Relaxed structures from a DFT study of interstitial O near the interface of amorphous Al2O3 on amorphous SiO2

They can include metastable forms and reference structures, such as a clean host or a free molecule. Learned potentials proposed many of the starting structures, and made any amorphous part.

A periodic cell (Al104O297Si70, charge -1, net moment 1 μB), relaxed in HSE06:
471
Lattice="11 11 0 -11 11 0 0 0 24.3453" pbc="T T T"
Al 2.405 8.366 0.039
Al 2.42 2.618 0.137
Al 5.349 11.963 0.076
Al 2.497 13.916 0.1
Al 2.129 19.712 0.117
O 2.834 6.311 0.238
Si 7.077 7.359 0.235
O -7.15 9.301 0.203
O -7.59 12.177 0.191
Al -5.752 12.242 0.205
O 0.791 1.978 0.304
O 1.014 12.966 0.306
O 3.033 17.233 0.328
Si -2.221 5.244 0.442
Si -3.992 7.499 0.359
O 4.181 8.711 0.358
O 2.349 10.293 0.547
O 4.082 13.143 0.45
Si -2.176 16.141 0.465
Al 5.911 15.877 0.65
Al 0.849 11.218 0.674
Al -5.153 15.637 0.679
Al -0.603 2.899 0.836
Al -0.504 13.825 0.836
O -5.744 13.904 0.785
Al 0.157 0.365 0.891
O -9.334 10.282 0.873
O -3.433 4.408 1.172
O 6.059 6.511 1.163
O 8.038 8.285 1.228
O -1.629 12.584 1.169
O -3.416 15.367 1.238
Al -1.209 18.765 1.184
O -5.02 6.587 1.27
Al -1.217 7.805 1.25
O -2.964 8.377 1.3
O 9.508 12.447 1.254
Al -7.602 10.76 1.368
Al 3.787 10.02 1.584
O -1.452 17.039 1.647
O 2.717 3.406 1.748
O -1.515 6.085 1.663
O 1.871 8.049 1.699
O 5.113 11.176 1.696
O 1.853 19.002 1.708
O -5.912 11.361 1.775
O 2.618 14.603 1.756
Al 2.387 6.392 1.97
Al 2.419 17.388 1.963
O 5.38 15.094 2.108
Al 4.156 13.888 2.15
Al -6.648 14.181 2.329
O -0.138 3.524 2.413
O 0.583 10.896 2.447
O -0.066 14.568 2.375
O -5.657 15.622 2.454
O -0.52 19.599 2.494
O -0.48 8.543 2.598
Al 8.488 12.216 2.641
Al -2.531 12.349 2.591
O -10.735 11.019 2.676
Al 1.208 20.416 2.695
O 1.165 5.478 2.78
Al 7.359 9.033 2.822
O 7.453 10.798 2.766
O -3.529 10.921 2.824
Al 5.455 6.601 2.921
Al -3.609 9.175 2.896
Al 1.236 9.232 2.866
Al -3.917 4.109 3.021
Al -0.697 5.153 2.966
Al -5.583 6.816 3.018
O 5.795 8.335 3
O -8.048 10.226 3.04
O 7.057 13.256 3.04
Al -0.623 16.195 2.991
O 1.237 16.53 2.968
Al 1.548 3.662 3.096
O -5.144 8.458 3.115
O -3.928 13.389 3.134
Al -3.811 15.239 3.115
O 3.037 9.926 3.167
Al 5.907 11.837 3.225
Al 1.534 14.678 3.18
O 3.684 17.481 3.242
O 3.639 6.51 3.254
Al -5.104 11.956 3.258
O 4.396 12.947 3.613
O -2.279 4.423 3.685
O -6.538 13.131 3.727
O -2.144 15.398 3.737
O 1.631 2.054 3.943
Al 0.305 11.898 3.888
O 1.651 12.996 3.896
O -4.673 5.588 3.974
O -1.401 12.413 3.953
Al 0.217 1.04 4.077
O -2.574 8.445 4.096
O 8.398 8.439 4.091
O 9.45 12.402 4.099
O -4.414 16.729 4.109
O -0.805 6.264 4.311
Al -0.798 8.002 4.339
O -0.824 17.366 4.294
Al -0.782 19.108 4.25
O 2.743 4.135 4.388
O 2.781 15.063 4.426
O 0.966 19.712 4.397
O 0.982 8.569 4.508
Al -7.193 10.406 4.556
Al 3.854 10.31 4.669
O 5.545 10.833 4.671
O -5.487 10.912 4.666
Al 3.085 5.784 4.821
Al 3.01 16.761 4.766
Al 3.151 13.344 4.987
Al -7.867 13.406 5
Al -1.905 5.217 5.326
Al -1.83 16.287 5.346
O 0.23 10.914 5.425
Al -1.582 13.459 5.376
O -0.085 14.336 5.409
O -0.168 3.166 5.517
O -7.456 8.903 5.493
Al -1.7 2.349 5.565
O 3.573 8.831 5.613
O -10.792 11.002 5.556
O 2.985 11.545 5.603
O -8.012 11.605 5.608
O 4.467 5.719 5.845
Al -4.812 5.97 5.788
Al -3.119 8.248 5.792
Al 7.932 8.288 5.807
O 4.367 16.735 5.842
Al 1.854 19.42 5.843
Al -4.709 17.008 5.868
O -3.016 6.423 6.001
Al 1.889 8.35 5.959
O -2.669 3.706 6.098
O 2.024 6.612 6.132
O -3.043 10.081 6.088
O 7.974 10.083 6.135
O -2.594 14.734 6.083
O 1.976 17.675 6.052
O -4.914 7.765 6.159
O 6.154 7.777 6.233
O -1.17 8.34 6.181
Al -4.519 11.093 6.191
Al 6.504 11.07 6.212
O -2.879 17.495 6.172
O -1.122 19.447 6.163
Al -1.334 10.497 6.401
Al 9.705 10.426 6.501
O 6.559 12.724 6.538
Al -9.392 11.202 6.606
Al 1.573 11.169 6.569
O -4.41 12.725 6.603
O -0.714 5.473 6.696
O -1.505 12.297 6.701
O -7.489 14.034 6.695
O 3.519 13.973 6.693
O -0.631 16.517 6.702
Al -6.304 8.623 6.79
Al 4.749 8.582 6.884
O 9.394 12.221 6.887
Al -0.013 14.942 7.018
Al -0.047 3.922 7.054
O 6.059 15.643 7.061
O -4.859 15.651 7.104
O -5.41 10.055 7.232
Al -3.848 14.212 7.172
Al 7.056 14.213 7.172
Al 4.368 4.573 7.293
O -9.291 9.537 7.302
O 1.687 9.532 7.339
O 5.592 10.063 7.27
Al 4.294 15.586 7.28
Al -1.198 6.913 7.585
Al -1.231 17.926 7.568
O 1.518 4.254 7.701
O 1.255 12.474 7.689
O 1.552 15.273 7.669
Al 1.797 17.007 7.745
O 1.274 1.48 7.752
Al 1.839 5.956 7.838
O -0.912 10.521 8.141
O 10.165 10.469 8.24
Al 2.499 13.837 8.244
Al 2.504 2.843 8.254
O 3.536 5.878 8.342
Al -0.503 12.341 8.306
O 3.473 16.897 8.335
Al -0.496 1.319 8.377
O -0.882 3.125 8.42
O 0.449 6.957 8.448
O -0.863 14.136 8.372
O 0.44 17.983 8.445
O -2.249 8.123 8.497
O -7.009 8.765 8.452
O 4.008 8.77 8.514
O -2.233 19.142 8.525
O -2.301 5.704 8.736
O -2.261 16.713 8.77
Al -8.578 9.384 8.972
Al 2.436 9.397 8.998
Al -5.309 9.598 8.957
Al 5.724 9.628 9.002
O -3.611 14.312 8.977
O 7.32 14.311 8.969
O -6.731 14.634 8.989
O 4.22 14.645 8.986
Al -2.082 9.723 9.181
Al -2.053 4.061 9.35
Al 8.948 9.721 9.256
O -3.698 10.382 9.299
O 7.331 10.402 9.344
Al -3.264 7.012 9.398
Al -1.998 15.069 9.354
Al -3.24 18.018 9.417
O -4.792 7.92 9.615
O 6.231 7.934 9.632
O -5.959 11.092 9.709
O 5.062 11.131 9.723
Al -5.148 14.663 9.839
O 1.906 13.74 9.932
Al 5.793 14.661 9.856
O 1.941 2.741 9.953
O -8.583 10.85 9.956
O 2.423 10.868 9.954
Al 3.725 5.336 10.126
O -0.181 12.036 10.149
Al 3.666 16.349 10.117
O -0.171 1.044 10.21
O 1.756 5.462 10.185
Al 0.673 6.881 10.226
O 1.723 16.459 10.231
Al 0.662 17.886 10.215
O 1.894 8.213 10.285
O 1.887 19.216 10.28
O -5.374 16.3 10.402
O 5.586 16.298 10.404
Al -4.35 11.621 10.499
Al 6.669 11.651 10.533
O -1.476 9.862 10.785
Al -9.416 12.242 10.807
Al 1.565 12.245 10.79
O -1.285 4.17 10.906
O 9.508 9.882 10.876
O -2.725 12.202 10.899
O 8.287 12.237 10.945
O -1.2 15.155 10.902
O -3.225 6.746 11.128
O 4.008 6.876 11.105
Al -6.996 10.809 11.092
Al 4.016 10.834 11.097
O -5.085 13.402 11.097
O 5.913 13.415 11.125
O -3.216 17.757 11.148
O 3.985 17.881 11.101
Al -5.161 6.971 11.204
Al 5.862 6.976 11.219
O -0.68 7.252 11.182
Si -1.36 11.404 11.167
Si 9.644 11.428 11.232
O -0.678 18.257 11.201
Al 1.539 3.963 11.285
Al 1.496 14.959 11.291
Si 2.93 7.982 11.598
Si 2.906 18.98 11.602
O 3.34 4.163 11.684
O 3.307 15.141 11.691
O -7.346 9.321 11.885
O 3.679 9.326 11.855
O -5.204 10.906 11.932
O 5.8 10.914 11.948
O -7.911 11.986 12.043
O 3.08 11.988 12.047
Si -1.953 7.076 12.136
O 0.949 2.371 12.197
O 0.921 13.343 12.181
O -3.402 14.967 12.219
Si -1.944 18.072 12.162
O -3.433 3.986 12.314
Si -1.852 4.297 12.41
Si -1.823 15.28 12.39
O 0.924 4.949 12.617
Si -4.559 13.948 12.588
Si 6.418 13.949 12.63
O -0.836 11.602 12.683
O 10.177 11.642 12.741
O 0.904 15.907 12.667
O 1.982 18.353 12.748
O 2.009 7.374 12.757
O 6.006 7.745 12.798
O -4.998 7.756 12.773
O -1.746 5.765 13.052
O -2.435 8.248 13.136
O -1.743 16.74 13.052
O -2.433 19.223 13.185
Si -0.207 2.027 13.32
Si 3.725 4.029 13.275
Si -0.238 12.982 13.293
O -5.673 14.857 13.331
Si 3.685 15.011 13.283
O -1.256 3.217 13.419
O -1.286 14.173 13.402
O 5.283 14.834 13.361
Si -4.917 11.234 13.487
Si 6.07 11.228 13.51
O -4.146 12.675 13.499
O 6.836 12.67 13.532
Si 1.669 5.986 13.562
Si 1.656 16.972 13.574
Si -7.759 12.107 13.674
Si 3.217 12.096 13.68
Si -3.934 8.4 13.784
Si 7.062 8.39 13.818
O 3.1 5.315 14.04
O -7.874 13.69 13.986
O 3.08 13.675 14
O 3.09 16.31 14.048
O -4.125 10.002 14.113
O 6.864 9.994 14.133
O -6.354 11.498 14.174
O 4.624 11.487 14.182
O -8.881 11.205 14.391
O 2.096 11.179 14.383
O 0.729 6.417 14.78
O 0.122 12.705 14.833
O 0.742 17.425 14.802
O 0.176 1.763 14.859
O -3.998 7.707 15.246
O 6.984 7.71 15.286
Si 1.06 11.614 15.549
Si -9.912 11.64 15.561
O 0.266 21.401 16.139
Si 0.019 6.522 16.205
O 0.256 10.379 16.157
Si 0.062 17.529 16.238
O -1.158 5.433 16.439
O -0.626 7.992 16.424
O -1.121 16.445 16.469
O -0.573 19 16.461
O -9.072 12.313 16.741
O 1.894 12.322 16.709
Si -4.122 7.819 16.844
Si 6.868 7.806 16.887
O 1.153 6.271 17.313
O -5.561 7.249 17.308
O 5.436 7.206 17.346
Si -0.297 9.333 17.255
O -3.889 9.401 17.273
O 7.092 9.383 17.335
O 1.206 17.272 17.336
Si -0.268 20.366 17.257
O -3.157 6.722 17.532
O 8.17 12.157 17.52
O -2.79 12.17 17.562
O 1.808 14.735 17.639
O -3.141 17.718 17.556
O 1.625 3.705 17.66
Si -2.128 5.508 17.742
Si -2.099 16.514 17.764
O -2.77 3.997 17.896
O -7.798 8.216 17.902
O 3.217 8.221 17.948
O -2.734 15.002 17.916
O -1.548 9.953 18.046
O 9.461 9.964 18.022
Si -3.025 10.578 18.037
Si 7.983 10.577 18.05
Si 1.956 13.196 18.037
Si 1.854 2.178 18.079
Si 1.833 5.184 18.268
O 3.404 5.59 18.289
Si 1.915 16.203 18.292
Si 4.215 7.007 18.351
Si -6.746 7.071 18.357
O 0.736 8.976 18.423
O 3.473 16.64 18.379
O 0.765 20.061 18.445
Si -2.942 13.511 18.534
Si 8.018 13.495 18.497
O 3.383 12.925 18.747
O -7.74 13.046 18.871
O -1.255 6.033 19.013
Si 2.219 8.928 18.992
Si -8.73 8.993 18.952
O -1.227 17.023 19.037
O 0.732 1.536 19.084
O -8.176 10.484 19.059
O 0.826 12.683 19.099
O -4.461 13.311 19.103
O 6.508 13.281 19.078
O 2.682 10.437 19.213
O -3.758 10.789 19.48
O 7.341 10.813 19.53
O 1.078 5.16 19.709
O 1.122 16.135 19.712
O -1.975 2.362 19.782
Si 3.395 11.724 19.834
O -1.938 13.398 19.83
O 4.657 7.138 19.916
O -6.262 7.312 19.898
Si -7.67 11.767 19.862
O 4.893 11.341 20.147
Si -4.666 12.01 20.06
Si 6.35 11.992 20.066
Si -0.363 5.632 20.309
O -6.164 11.512 20.256
Si -0.301 16.66 20.317
O 2.296 8.06 20.355
O 2.381 19.205 20.363
Si 0.748 1.294 20.708
Si 0.891 12.368 20.7
O -1.378 4.601 21.035
Si 3.586 7.419 21.113
Si -7.291 7.648 21.121
O 0.066 11.071 21.148
O -8.694 12.02 21.105
O 2.466 12.202 21.092
O -1.267 15.628 21.106
Si -1.39 3.021 21.156
O 10.777 11.141 21.248
Si -1.346 14.049 21.208
O 0.171 2.638 21.372
O 0.077 17.732 21.427
O -0.003 6.613 21.511
O -4.283 12.474 21.535
O 6.578 12.542 21.545
O 0.184 13.585 21.469
O -0.916 8.88 21.946
O 3.224 6.105 21.959
O -6.64 8.854 21.99
O 3.442 17.358 22.04
O -1.075 19.881 21.976
O 4.24 8.534 22.083
O -2.226 2.543 22.445
Si -0.799 10.416 22.356
Si 9.899 10.42 22.426
O -2.32 10.959 22.368
O 8.376 10.966 22.476
O -2.226 13.579 22.486
Si 0.037 7.768 22.618
Si -3.161 12.277 22.637
Si 0.023 18.851 22.58
Si 7.666 12.394 22.714
O 1.531 8.264 22.936
O 1.502 19.418 22.905
O 2.551 15.096 23.218
Si 5.043 9.107 23.331
O 5.113 10.683 23.306
O -5.592 10.947 23.303
Si 3.494 16.396 23.349
O 2.63 3.915 23.377
Si 3.425 5.306 23.364
Si -6.024 9.393 23.359
O 6.448 8.327 23.482
O 4.998 5.098 23.598
O 5.033 15.904 23.561
O -4.753 8.455 23.708
O -0.188 10.576 23.824
O -3.112 6.344 23.944
O 10.462 10.518 23.908
O -2.973 17.226 23.883
O -0.499 18.404 24.035
O -0.59 7.433 24.065
O -3.944 12.187 24.093
O 6.908 12.623 24.113
O -1.163 4.232 24.219
O -1.09 15.162 24.234

A periodic cell (Al104O297Si70, charge -2), relaxed in HSE06:
471
Lattice="11 11 0 -11 11 0 0 0 24.3453" pbc="T T T"
Al 2.155 8.827 0.012
Al 2.486 2.567 0.113
Al 5.369 11.988 0.054
Al 2.503 13.895 0.075
Al 2.143 19.725 0.098
O -7.142 9.26 0.192
O -7.532 12.136 0.165
Al -5.598 12.231 0.157
O 0.983 13.027 0.235
O 0.816 1.969 0.274
O 2.944 6.043 0.337
Si 7.008 7.381 0.256
Si -4.003 7.481 0.321
O 3.973 8.88 0.28
O 3.05 17.181 0.339
Si -2.219 5.226 0.44
O 4.103 13.162 0.436
Si -2.228 16.189 0.473
O 2.177 10.53 0.64
Al 5.918 15.87 0.646
Al -5.186 15.6 0.673
Al -0.564 2.898 0.824
Al 0.495 11.38 0.832
O -5.826 13.91 0.799
Al -0.475 13.9 0.803
Al 0.186 0.368 0.874
O -9.319 10.282 0.862
O -3.43 4.39 1.175
O 5.999 6.518 1.169
Al -1.218 7.787 1.216
O 8.005 8.303 1.228
Al -1.236 18.797 1.168
O -5.008 6.572 1.27
O -2.967 8.362 1.26
Al -7.532 10.754 1.318
O -1.255 12.405 1.255
O 9.527 12.457 1.25
O -3.443 15.405 1.258
O 1.822 8.1 1.599
Al 3.685 10.17 1.565
O -1.521 6.075 1.659
O 5.103 11.205 1.68
O 2.602 14.572 1.746
O -1.478 17.073 1.651
O 1.85 18.998 1.684
O 2.687 3.337 1.751
O -5.85 11.347 1.757
Al 2.388 6.437 1.911
Al 2.427 17.396 1.954
Al 4.153 13.892 2.141
O 5.378 15.095 2.108
Al -6.676 14.177 2.332
O -0.127 3.535 2.407
O -0.081 14.619 2.359
Al -2.463 12.316 2.526
O -5.667 15.617 2.48
O -0.52 19.621 2.472
O -0.494 8.508 2.583
O 0.517 10.874 2.577
Al 8.494 12.225 2.626
O -10.711 11.032 2.663
Al 1.236 20.434 2.659
O 1.177 5.509 2.778
Al 7.349 9.042 2.822
O 7.445 10.811 2.757
O -3.467 10.904 2.778
Al 5.431 6.599 2.922
Al -3.594 9.165 2.859
Al 1.208 9.229 2.861
Al -3.912 4.113 3.018
Al -0.68 5.163 2.961
Al -5.574 6.817 3.003
O 5.806 8.324 3.034
O -8.017 10.231 3.006
O 7.059 13.261 3.044
Al -0.631 16.235 2.983
O 1.247 16.546 2.976
Al 1.558 3.677 3.081
O -5.128 8.454 3.114
O -3.861 13.376 3.074
Al -3.82 15.241 3.107
O 3.614 6.567 3.249
O 3.018 9.935 3.162
Al 5.907 11.845 3.218
Al -5.058 11.961 3.214
Al 1.526 14.689 3.168
O 3.691 17.491 3.234
O 4.384 12.947 3.607
O -2.275 4.422 3.686
O -6.509 13.127 3.731
O -2.146 15.424 3.739
O 1.632 13.012 3.9
O 1.623 2.079 3.979
O -4.675 5.587 3.973
Al 0.28 11.92 3.966
O -1.428 12.426 3.977
Al 0.225 1.044 4.062
O -2.576 8.446 4.088
O 8.408 8.469 4.087
O 9.456 12.405 4.089
O -4.414 16.735 4.119
Al -0.774 19.137 4.228
O -0.804 6.262 4.317
Al -0.81 7.998 4.329
O -0.825 17.394 4.294
O 2.776 4.144 4.362
O 2.777 15.069 4.417
O 0.976 19.731 4.371
O 0.964 8.577 4.506
Al -7.163 10.425 4.517
O -5.449 10.918 4.637
Al 3.844 10.319 4.658
O 5.536 10.844 4.667
Al 3.007 16.77 4.746
Al 3.076 5.803 4.788
Al -7.848 13.415 4.986
Al 3.137 13.352 4.981
Al -1.904 5.215 5.324
Al -1.846 16.31 5.333
Al -1.617 13.459 5.398
O -0.093 14.29 5.438
Al -1.703 2.365 5.546
O -0.192 3.215 5.508
O -7.444 8.924 5.471
O 0.217 10.925 5.483
O -10.784 11.011 5.547
O 3.561 8.845 5.612
O -7.986 11.609 5.595
O 2.972 11.551 5.603
O 4.449 5.747 5.84
Al -4.817 5.974 5.782
Al -3.128 8.251 5.777
Al 7.933 8.307 5.796
O 4.36 16.736 5.834
Al 1.867 19.44 5.814
Al -4.722 17.026 5.862
O -3.023 6.425 5.994
Al 1.878 8.359 5.95
O 1.976 17.693 6.034
O -2.684 3.709 6.097
O 2.01 6.621 6.119
O -3.046 10.081 6.092
O 7.97 10.098 6.137
O -2.605 14.757 6.09
O -4.917 7.77 6.162
O 6.153 7.793 6.234
O -1.181 8.339 6.188
Al -4.514 11.107 6.173
Al 6.495 11.079 6.208
O -2.874 17.52 6.181
O -1.118 19.469 6.157
Al -1.345 10.5 6.425
Al 9.709 10.437 6.488
Al -9.375 11.215 6.584
Al 1.578 11.173 6.596
O -4.414 12.741 6.593
O 6.54 12.729 6.552
O -0.727 5.486 6.709
O -1.541 12.3 6.732
O 3.504 13.983 6.693
O -7.493 14.05 6.691
O -0.633 16.521 6.685
Al -6.302 8.646 6.774
Al 4.742 8.592 6.876
O 9.402 12.235 6.869
Al -0.029 14.945 7.022
Al -0.06 3.936 7.056
O -4.873 15.671 7.103
O 6.049 15.651 7.065
O -5.408 10.075 7.224
Al -3.865 14.23 7.169
Al 7.045 14.219 7.172
Al 4.354 4.595 7.281
O -9.283 9.548 7.285
O 1.688 9.529 7.348
O 5.583 10.073 7.268
Al 4.284 15.595 7.272
Al -1.24 17.935 7.547
Al -1.206 6.931 7.583
O 1.277 1.487 7.739
O 1.508 4.265 7.701
O 1.252 12.478 7.71
O 1.537 15.284 7.671
Al 1.787 17.019 7.717
Al 1.826 5.969 7.816
Al 2.498 2.854 8.245
O -0.913 10.523 8.162
O 10.16 10.482 8.231
Al 2.485 13.849 8.245
O 3.518 5.892 8.339
Al -0.514 12.347 8.316
O 3.458 16.905 8.327
Al -0.495 1.326 8.362
O -0.888 3.13 8.42
O -7.005 8.776 8.44
O -0.868 14.143 8.385
O 0.434 17.985 8.435
O 0.445 6.965 8.452
O -2.247 8.128 8.518
O 4.01 8.773 8.515
O -2.231 19.148 8.524
O -2.315 5.707 8.742
O -2.263 16.718 8.767
Al -5.308 9.607 8.948
Al -8.578 9.389 8.956
Al 2.437 9.393 9.003
Al 5.721 9.631 8.997
O -3.624 14.321 8.976
O 7.312 14.313 8.97
O -6.742 14.651 8.988
O 4.21 14.659 8.99
Al -2.083 9.726 9.2
Al 8.947 9.73 9.246
Al -2.062 4.065 9.348
O -3.698 10.387 9.304
O 7.328 10.407 9.341
Al -3.271 7.016 9.405
Al -2.009 15.076 9.358
Al -3.237 18.026 9.415
O -4.795 7.93 9.624
O 6.233 7.939 9.635
O -5.959 11.101 9.704
O 5.06 11.132 9.725
Al -5.16 14.669 9.839
O 1.938 2.747 9.946
O -8.585 10.851 9.946
O 1.903 13.747 9.938
Al 5.786 14.667 9.856
O 2.42 10.867 9.957
Al 3.715 5.341 10.12
Al 3.659 16.355 10.109
O -0.173 1.049 10.202
O 1.751 5.464 10.199
Al 0.669 6.882 10.228
O -0.185 12.042 10.162
O 1.72 16.463 10.242
Al 0.658 17.888 10.204
O 1.891 8.215 10.29
O 1.885 19.22 10.268
O -5.379 16.305 10.405
O 5.584 16.304 10.406
Al -4.352 11.627 10.499
Al 6.666 11.652 10.532
O -1.485 9.87 10.806
Al -9.418 12.246 10.794
Al 1.563 12.249 10.792
O -1.293 4.171 10.905
O 9.508 9.887 10.867
O -2.729 12.21 10.905
O 8.284 12.238 10.949
O -1.216 15.156 10.909
O -3.229 6.753 11.136
O 4.006 6.88 11.103
Al -7 10.81 11.082
Al 4.013 10.833 11.097
O -5.088 13.409 11.099
O 5.909 13.417 11.126
O -3.215 17.759 11.147
O 3.983 17.885 11.097
Al -5.165 6.976 11.211
Al 5.862 6.978 11.218
O -0.681 7.254 11.192
Si -1.365 11.414 11.181
Si 9.645 11.433 11.227
O -0.677 18.259 11.201
Al 1.538 3.965 11.287
Al 1.498 14.964 11.298
Si 2.928 7.982 11.601
Si 2.9 18.983 11.593
O 3.338 4.161 11.686
O 3.307 15.141 11.695
O -7.351 9.324 11.878
O 3.675 9.327 11.86
O -5.208 10.905 11.928
O 5.799 10.912 11.948
O -7.911 11.99 12.03
O 3.081 11.992 12.045
Si -1.956 7.077 12.144
O 0.948 2.372 12.19
O 0.922 13.345 12.188
O -3.407 14.969 12.242
Si -1.944 18.075 12.161
O -3.437 3.984 12.32
Si -1.856 4.295 12.411
Si -1.827 15.283 12.4
O 0.922 4.943 12.626
Si -4.564 13.947 12.593
Si 6.413 13.946 12.632
O -0.844 11.613 12.697
O 10.18 11.643 12.736
O 0.904 15.907 12.675
O 1.981 18.355 12.744
O 2.012 7.37 12.761
O -5.001 7.745 12.791
O 6.005 7.737 12.804
O -1.748 5.761 13.055
O -1.744 16.745 13.055
O -2.439 8.241 13.153
O -2.436 19.224 13.186
Si -0.203 2.028 13.317
Si 3.718 4.023 13.277
Si -0.234 12.988 13.306
O -5.681 14.851 13.338
Si 3.682 15.01 13.286
O -1.257 3.213 13.417
O -1.28 14.181 13.415
O 5.28 14.83 13.366
Si -4.925 11.229 13.486
Si 6.064 11.223 13.511
O -4.155 12.67 13.5
O 6.83 12.666 13.533
Si 1.668 5.983 13.567
Si 1.658 16.977 13.575
Si -7.768 12.101 13.662
Si 3.211 12.094 13.679
Si -3.939 8.395 13.803
Si 7.06 8.383 13.826
O 3.099 5.309 14.044
O -7.884 13.682 13.983
O 3.077 13.672 14.003
O 3.092 16.311 14.049
O -4.133 10 14.116
O 6.855 9.989 14.136
O -6.365 11.491 14.167
O 4.617 11.483 14.181
O -8.896 11.191 14.36
O 2.086 11.17 14.369
O 0.732 6.423 14.782
O 0.134 12.708 14.845
O 0.748 17.437 14.803
O 0.19 1.77 14.855
O -3.998 7.722 15.274
O 6.984 7.706 15.294
Si -9.913 11.624 15.545
Si 1.063 11.601 15.552
O 0.233 21.398 16.107
Si 0.03 6.501 16.214
O 0.243 10.375 16.159
Si 0.083 17.502 16.251
O -1.164 5.425 16.419
O -0.596 7.974 16.456
O -1.118 16.436 16.457
O -0.518 18.98 16.512
O -9.045 12.256 16.727
O 1.931 12.285 16.702
Si -4.127 7.806 16.877
Si 6.874 7.783 16.901
O 1.163 6.194 17.306
O -5.559 7.199 17.318
Si -0.291 9.331 17.273
O -3.906 9.379 17.342
O 1.227 17.182 17.326
Si -0.241 20.373 17.265
O 5.451 7.163 17.36
O 7.099 9.36 17.355
O -3.147 6.707 17.543
O 8.186 12.131 17.516
O -2.8 12.144 17.576
O -3.121 17.702 17.557
O 1.618 3.627 17.684
Si -2.123 5.484 17.73
O 1.752 14.642 17.734
Si -2.086 16.489 17.762
O -2.768 3.973 17.867
O -7.821 8.125 17.882
O 3.187 8.095 17.911
O -2.721 14.978 17.901
O 9.473 9.939 18.032
Si 1.876 2.098 18.085
O -1.552 9.93 18.062
Si -3.029 10.565 18.091
Si 7.997 10.555 18.061
Si 1.946 13.094 18.077
Si 1.849 5.113 18.267
O 3.428 5.494 18.268
Si 4.219 6.922 18.349
Si 1.918 16.134 18.32
Si -6.754 7 18.355
O 0.758 8.998 18.434
O 3.486 16.555 18.367
O 0.828 20.16 18.436
Si -2.915 13.494 18.548
Si 8.032 13.477 18.485
O 3.373 12.867 18.802
Si -8.676 8.97 18.946
O -7.722 12.982 18.879
O -1.239 5.979 19.001
Si 2.249 8.857 18.97
O -1.211 16.987 19.035
O 0.754 1.419 19.061
O -7.983 10.403 19.068
O 0.839 12.446 19.09
O 6.521 13.264 19.063
O 2.831 10.328 19.151
O -4.413 13.317 19.159
O -3.722 10.801 19.548
O 7.362 10.808 19.54
O 1.103 5.13 19.711
O 1.142 16.143 19.742
O -1.954 2.362 19.765
O -1.862 13.38 19.796
O 4.643 7.071 19.915
O -6.28 7.26 19.893
Si 3.419 11.632 19.852
Si -7.599 11.72 19.893
Si 6.377 11.994 20.078
O 4.928 11.34 20.203
Si -4.592 12.046 20.169
Si -0.339 5.608 20.3
O 2.295 8.003 20.341
Si -0.299 16.63 20.331
O 2.368 19.164 20.348
O -6.103 11.582 20.365
Si 0.77 1.225 20.694
Si 0.885 12.271 20.721
Si -1.337 2.991 21.141
O -1.329 4.576 21.056
Si 3.588 7.387 21.126
Si -7.299 7.627 21.122
O -8.685 11.919 21.091
O 2.447 12.002 21.109
O -1.257 15.588 21.113
Si -1.25 13.998 21.184
O 0.227 2.608 21.306
O -0.066 11.13 21.315
O 10.762 11.123 21.267
O 0.33 13.645 21.324
O 0.054 17.716 21.433
O 0 6.644 21.456
O 6.635 12.583 21.536
O -4.161 12.552 21.605
O 3.236 6.109 22.016
O 4.243 8.575 22.009
O -6.668 8.845 21.965
O -0.994 8.873 21.97
O 3.437 17.339 22.044
O -1.09 19.862 21.98
O -2.142 2.49 22.442
Si 9.888 10.396 22.442
Si -0.917 10.386 22.489
O 8.362 10.935 22.488
O -1.977 13.431 22.492
Si 0.007 7.771 22.591
O -2.427 10.904 22.634
Si 0.008 18.832 22.585
Si 7.704 12.388 22.715
Si -3.145 12.338 22.829
O 1.497 8.314 22.894
O 1.486 19.401 22.905
O 2.574 15.074 23.196
O 2.731 3.808 23.294
Si 4.951 9.161 23.306
Si -6.022 9.408 23.325
O 5.084 10.739 23.262
O -5.54 10.892 23.308
Si 3.511 16.374 23.345
Si 3.494 5.222 23.375
O 5.054 15.886 23.549
O -5.906 16.056 23.521
O 6.336 8.373 23.555
O -4.797 8.37 23.652
O -3.113 6.312 23.932
O -0.218 10.404 23.941
O 10.447 10.493 23.926
O -3.019 17.275 23.893
O -0.578 7.376 24.041
O -0.523 18.385 24.032
O 6.938 12.63 24.108
O -1.159 4.22 24.213
O -3.841 12.587 24.23
O -1.169 15.185 24.235
